First-principles data

* YSc2Au6 intermetallic in Immm, gap: HSE06, wavelength: 273, period: 110, width: 33, height: 165: Meep, on r²SCAN extinction ratio of the wire-grid polariser at a wavelength of 273 nm 36.8 dB, wire-grid polarizer transmittance at 273 nm 43 %